First-principles data

crystal  space group  case  theory  remark  result
CaLaPdAu  Amm2  (001) surface, ending in La over Pd  DFT (r2SCAN)  -  work function φ 2.61 eV
orthorhombic zinc diselenite  Pbcn  interstitial O  r2SCAN with HSE06 band edges  further charges may be stable  acceptor ionization energy (-/0) 2.05 eV; charge-state transition level (-/0) under the CBM 2.35 eV; charge-state transition level (2-/-) referenced to the VBM 2.07 eV; charge-state transition level (2-/-) under the CBM 2.34 eV
monoclinic ordered Zr₀.₅Ti₀.₅O₂  P2/c  vacant O site, 4g site at (0.24, 0.08, 0.59)  DD-RSH-CAM  further charges may be stable  charge-state transition level (+/2+) referenced to the VBM 4.16 eV; charge-state transition level (+/2+) under the CBM 1.47 eV; charge-state transition level (0/+) referenced to the VBM 4.78 eV; donor ionization energy (0/+) 0.85 eV
monoclinic Hg₂(AsO₄)F  C2/c  -  DFT (r2SCAN)  -  V/N 15.4 Å^3/atom
Y3Si2O8Cl  Pnma  (010) surface, ending in half a plane of YCl over O  DFT (r2SCAN)  -  outward relaxation of surface Y atoms relative to the slab center -0.38 Å; outward relaxation of surface Cl atoms relative to the slab center 0.84 Å
K-phase YSiO₂N  C2/c  vacant N site, 8f site at (0.1, 0.34, 0.12), most favorable growth conditions for the defect  r2SCAN with HSE06 band edges  further charges may be stable; By its imaginary polar vibration the perfect crystal would distort at 0 K, and these numbers are for the undistorted form  defect formation energy with EF halfway between the VBM and CBM 0.76 eV
LiCrP2O7  P21  (100) surface, ending in O over O  r2SCAN+U  -  surface energy σ 0.98 J/m^2
zinc-blende ZnSe  -  N diffusing interstitially, q = +1, unpaired electrons: 2  DFT (r2SCAN)  If the spin changes on the way, to 0 unpaired electrons, the barrier in r2SCAN could be as low as 0.99 eV; If the spin changes on the way, to 0 unpaired electrons, the barrier in HSE06 could be as low as 1.06 eV; In r2SCAN, in the smaller cell, this record's own spin lies at only 0.99 eV at the highest saddle of the path with 0 unpaired electrons; this method missed its lab check  migration energy barrier for 3D percolation 1.31 eV
hexagonal Hf₅Al₃N(0001) slab  P6₃/mcm  terminated by 2 Hf (out of Hf₂N) over Hf₃Al₃  DFT (r2SCAN)  -  work function φ 3.03 eV
monoclinic SrCI  C2/m  -  hybrid DFT (HSE06)  -  theoretical single-layer band gap 3.84 eV
orthorhombic MgSn₂O₃  Pnma  interstitial Mg, at the allowed chemical potentials that minimize its formation energy  r2SCAN with HSE06 band edges  further charges may be stable  defect formation energy with EF halfway between the VBM and CBM 3.87 eV
tetragonal dizirconium silicide  I4/mcm  Ga at infinite dilution  DFT (r2SCAN)  it replaces Si; with a chemical potential of -2.48 eV for the replaced atom  dissolution energy from the elemental solute -1.59 eV